CaLa$_{2}$Te$_{4}$ in P2/m by r2SCAN+rVV10 → principal component of the electric field gradient at the calcium site -1.06 ×10²¹ V/m², electric field gradient asymmetry η at the calcium nucleus 0.09, magnitude of the Ca quadrupole coupling constant 1.05 MHz, highest ν$_{NQR}$(Ca) 0.224 MHz
MgGa$_{3}$ in Pm$\bar{3}$m by r2SCAN → principal component of the electric field gradient at the magnesium site 0.00 ×10²¹ V/m², principal component of the electric field gradient at the gallium site 2.52 ×10²¹ V/m², electric field gradient asymmetry η at the gallium nucleus 0.00, magnitude of the Ga quadrupole coupling constant 10.4 MHz, highest ν$_{NQR}$(Ga) 5.21 MHz
Ca$_{3}$FeAlZr$_{2}$SiO$_{12}$ in I$\bar{4}$2d by r2SCAN+U → principal component of the electric field gradient at the iron site -6.17 ×10²¹ V/m², electric field gradient asymmetry η at the iron nucleus 0.42, principal component of the electric field gradient at the aluminum site -1.63 ×10²¹ V/m², electric field gradient asymmetry η at the aluminum nucleus 0.46, magnitude of the Al quadrupole coupling constant 5.77 MHz, highest ν$_{NQR}$(Al) 1.67 MHz
tetragonal ZnCo5Ti2B2 in P4/mbm, #127 by r2SCAN → principal component of the electric field gradient at the titanium site 1.98 ×10²¹ V/m², electric field gradient asymmetry η at the titanium nucleus 0.82, magnitude of the Ti quadrupole coupling constant 11.8 MHz, highest ν$_{NQR}$(Ti) 2.35 MHz, principal component of the electric field gradient at the zinc site 1.18 ×10²¹ V/m², electric field gradient asymmetry η at the zinc nucleus 0.00
manganese(II) orthosilicate in Pnma by r2SCAN+U → principal component of the electric field gradient at the silicon site 1.62 ×10²¹ V/m², electric field gradient asymmetry η at the silicon nucleus 0.98
NiIr$_{8}$ in I4/mmm by r2SCAN → principal component of the electric field gradient at the nickel site -0.25 ×10²¹ V/m², electric field gradient asymmetry η at the nickel nucleus 0.00, magnitude of the Ni quadrupole coupling constant 0.963 MHz, highest ν$_{NQR}$(Ni) 0.482 MHz
BaNi$_{4}$Bi$_{12}$ in Im$\bar{3}$ by r2SCAN+rVV10 → principal component of the electric field gradient at the barium site 0.00 ×10²¹ V/m², principal component of the electric field gradient at the nickel site -0.86 ×10²¹ V/m², electric field gradient asymmetry η at the nickel nucleus 0.00, magnitude of the Ni quadrupole coupling constant 3.37 MHz, highest ν$_{NQR}$(Ni) 1.69 MHz, principal component of the electric field gradient at the bismuth site -19.9 ×10²¹ V/m²
Tl3InBr6 in P42/m by r2SCAN+rVV10 → principal component of the electric field gradient at the indium site -1.00 ×10²¹ V/m², electric field gradient asymmetry η at the indium nucleus 0.44, magnitude of the In quadrupole coupling constant 18.7 MHz, highest ν$_{NQR}$(In) 3.07 MHz
Mg$_{8}$Ni$_{2}$Pt in C2/m by r2SCAN → principal component of the electric field gradient at the nickel site 1.34 ×10²¹ V/m², electric field gradient asymmetry η at the nickel nucleus 0.17, magnitude of the Ni quadrupole coupling constant 5.24 MHz, highest ν$_{NQR}$(Ni) 2.63 MHz
YRh$_{2}$P$_{2}$ in P4/nmm by r2SCAN → principal component of the electric field gradient at the yttrium site -0.42 ×10²¹ V/m², electric field gradient asymmetry η at the yttrium nucleus 0.00
Sr$_{2}$Mg$_{3}$Ga$_{2}$ in C2/m by r2SCAN → principal component of the electric field gradient at the strontium site 4.41 ×10²¹ V/m², electric field gradient asymmetry η at the strontium nucleus 0.74, magnitude of the Sr quadrupole coupling constant 32.5 MHz, highest ν$_{NQR}$(Sr) 5.17 MHz, principal component of the electric field gradient at the gallium site 4.03 ×10²¹ V/m², electric field gradient asymmetry η at the gallium nucleus 0.18
La$_{2}$LuRhO$_{6}$ in P2$_{1}$/c by r2SCAN → principal component of the electric field gradient at the lanthanum site -12.3 ×10²¹ V/m², electric field gradient asymmetry η at the lanthanum nucleus 0.20, magnitude of the La quadrupole coupling constant 61.1 MHz, highest ν$_{NQR}$(La) 13.1 MHz, principal component of the electric field gradient at the lutetium site 2.10 ×10²¹ V/m², electric field gradient asymmetry η at the lutetium nucleus 0.75
Rb$_{2}$KMn$_{3}$Br$_{9}$ in R$\bar{3}$m by r2SCAN+U+rVV10 → principal component of the electric field gradient at the rubidium site 0.93 ×10²¹ V/m², electric field gradient asymmetry η at the rubidium nucleus 0.00, magnitude of the Rb quadrupole coupling constant 3.02 MHz, highest ν$_{NQR}$(Rb) 1.51 MHz, principal component of the electric field gradient at the potassium site 0.35 ×10²¹ V/m², electric field gradient asymmetry η at the potassium nucleus 0.00
La4RhTe2Se in P2/m by r2SCAN+rVV10 → principal component of the electric field gradient at the rhodium site -17.3 ×10²¹ V/m², electric field gradient asymmetry η at the rhodium nucleus 0.23, principal component of the electric field gradient at the selenium site 1.29 ×10²¹ V/m², electric field gradient asymmetry η at the selenium nucleus 0.15
SrMgPd in P4/nmm by r2SCAN → principal component of the electric field gradient at the strontium site 1.46 ×10²¹ V/m², electric field gradient asymmetry η at the strontium nucleus 0.00, magnitude of the Sr quadrupole coupling constant 10.8 MHz, highest ν$_{NQR}$(Sr) 1.79 MHz, principal component of the electric field gradient at the magnesium site 0.20 ×10²¹ V/m², electric field gradient asymmetry η at the magnesium nucleus 0.00
CaMnTi$_{2}$N$_{4}$ in Cmcm by r2SCAN → principal component of the electric field gradient at the calcium site -2.39 ×10²¹ V/m², electric field gradient asymmetry η at the calcium nucleus 0.99, magnitude of the Ca quadrupole coupling constant 2.36 MHz, highest ν$_{NQR}$(Ca) 0.452 MHz, principal component of the electric field gradient at the manganese site 1.59 ×10²¹ V/m², electric field gradient asymmetry η at the manganese nucleus 0.73
Rh$_{2}$TiAl in I4/mmm by r2SCAN → principal component of the electric field gradient at the aluminum site -0.09 ×10²¹ V/m², electric field gradient asymmetry η at the aluminum nucleus 0.00, magnitude of the Al quadrupole coupling constant 0.333 MHz, highest ν$_{NQR}$(Al) 0.100 MHz
C13H10ClN3O3 in P-1 by r2SCAN+rVV10 → principal component of the electric field gradient at the chlorine site 36.3 ×10²¹ V/m², electric field gradient asymmetry η at the chlorine nucleus 0.07, magnitude of the Cl quadrupole coupling constant 71.7 MHz, highest ν$_{NQR}$(Cl) 35.9 MHz
PdCu$_{5}$Au$_{4}$ in P4/mmm by r2SCAN → principal component of the electric field gradient at the palladium site 3.37 ×10²¹ V/m², electric field gradient asymmetry η at the palladium nucleus 0.00, magnitude of the Pd quadrupole coupling constant 53.8 MHz, highest ν$_{NQR}$(Pd) 16.1 MHz
TaMn$_{3}$Ni$_{12}$ in P4/mmm by r2SCAN → principal component of the electric field gradient at the tantalum site 0.19 ×10²¹ V/m², electric field gradient asymmetry η at the tantalum nucleus 0.00, magnitude of the Ta quadrupole coupling constant 14.5 MHz, highest ν$_{NQR}$(Ta) 3.11 MHz
Ag$_{2}$NiGeS$_{4}$ in P1 by r2SCAN → principal component of the electric field gradient at the nickel site 6.20 ×10²¹ V/m², electric field gradient asymmetry η at the nickel nucleus 0.65, magnitude of the Ni quadrupole coupling constant 24.3 MHz, highest ν$_{NQR}$(Ni) 13.0 MHz, principal component of the electric field gradient at the germanium site 0.70 ×10²¹ V/m², electric field gradient asymmetry η at the germanium nucleus 0.80
RbTlB$_{2}$Br$_{8}$ in R$\bar{3}$ by r2SCAN+rVV10 → principal component of the electric field gradient at the boron site -0.20 ×10²¹ V/m², electric field gradient asymmetry η at the boron nucleus 0.00, magnitude of the B quadrupole coupling constant 0.198 MHz, highest ν$_{NQR}$(B) 0.099 MHz
Sc$_{2}$MgInN in P4/mmm by r2SCAN → principal component of the electric field gradient at the scandium site -7.14 ×10²¹ V/m², electric field gradient asymmetry η at the scandium nucleus 0.25, magnitude of the Sc quadrupole coupling constant 38.0 MHz, highest ν$_{NQR}$(Sc) 8.09 MHz, principal component of the electric field gradient at the magnesium site -2.26 ×10²¹ V/m², electric field gradient asymmetry η at the magnesium nucleus 0.00
SrRh2Ga2 in Fddd by r2SCAN → principal component of the electric field gradient at the gallium site 12.7 ×10²¹ V/m², electric field gradient asymmetry η at the gallium nucleus 0.75, magnitude of the Ga quadrupole coupling constant 52.5 MHz, highest ν$_{NQR}$(Ga) 28.6 MHz
CaIn$_{2}$SnBr$_{6}$ in R3 by r2SCAN+rVV10 → principal component of the electric field gradient at the calcium site 0.52 ×10²¹ V/m², electric field gradient asymmetry η at the calcium nucleus 0.00, magnitude of the Ca quadrupole coupling constant 0.511 MHz, highest ν$_{NQR}$(Ca) 0.109 MHz, principal component of the electric field gradient at the tin site 1.44 ×10²¹ V/m², electric field gradient asymmetry η at the tin nucleus 0.00
BaCaCuGeSi$_{2}$ in Fmmm by r2SCAN → principal component of the electric field gradient at the germanium site -5.67 ×10²¹ V/m², electric field gradient asymmetry η at the germanium nucleus 0.80, magnitude of the Ge quadrupole coupling constant 26.9 MHz, highest ν$_{NQR}$(Ge) 4.24 MHz, principal component of the electric field gradient at the silicon site -2.59 ×10²¹ V/m², electric field gradient asymmetry η at the silicon nucleus 0.48
Zr$_{3}$Tc$_{2}$Cu in P4/mmm by r2SCAN → principal component of the electric field gradient at the technetium site 3.78 ×10²¹ V/m², electric field gradient asymmetry η at the technetium nucleus 0.00, magnitude of the Tc quadrupole coupling constant 11.8 MHz, highest ν$_{NQR}$(Tc) 1.97 MHz, principal component of the electric field gradient at the copper site -2.42 ×10²¹ V/m², electric field gradient asymmetry η at the copper nucleus 0.00
Cs$_{6}$Au$_{2}$OBr$_{2}$ in C2/m by r2SCAN+rVV10 → principal component of the electric field gradient at the oxygen site -0.91 ×10²¹ V/m², electric field gradient asymmetry η at the oxygen nucleus 0.08, magnitude of the O quadrupole coupling constant 0.565 MHz, highest ν$_{NQR}$(O) 0.169 MHz, principal component of the electric field gradient at the bromine site 1.25 ×10²¹ V/m², electric field gradient asymmetry η at the bromine nucleus 0.33
Ba$_{2}$SnBiP in P2$_{1}$/m by r2SCAN+rVV10 → principal component of the electric field gradient at the tin site -14.4 ×10²¹ V/m², electric field gradient asymmetry η at the tin nucleus 0.56, principal component of the electric field gradient at the bismuth site -60.8 ×10²¹ V/m², electric field gradient asymmetry η at the bismuth nucleus 0.48, magnitude of the Bi quadrupole coupling constant 620 MHz, highest ν$_{NQR}$(Bi) 101 MHz
C$_{21}$H$_{30}$CuF$_{6}$Sb in R3 by r2SCAN+rVV10 → principal component of the electric field gradient at the copper site 4.53 ×10²¹ V/m², electric field gradient asymmetry η at the copper nucleus 0.00, magnitude of the Cu quadrupole coupling constant 24.1 MHz, highest ν$_{NQR}$(Cu) 12.1 MHz, principal component of the electric field gradient at the antimony site -0.44 ×10²¹ V/m², electric field gradient asymmetry η at the antimony nucleus 0.00
AcZn2PN4 in I-42m by r2SCAN → principal component of the electric field gradient at the zinc site 8.13 ×10²¹ V/m², electric field gradient asymmetry η at the zinc nucleus 0.00, magnitude of the Zn quadrupole coupling constant 24.0 MHz, highest ν$_{NQR}$(Zn) 7.19 MHz, principal component of the electric field gradient at the actinium site 14.2 ×10²¹ V/m², electric field gradient asymmetry η at the actinium nucleus 0.00
ZrNb$_{7}$ in R$\bar{3}$m by r2SCAN → principal component of the electric field gradient at the zirconium site 3.03 ×10²¹ V/m², electric field gradient asymmetry η at the zirconium nucleus 0.00, magnitude of the Zr quadrupole coupling constant 12.9 MHz, highest ν$_{NQR}$(Zr) 3.87 MHz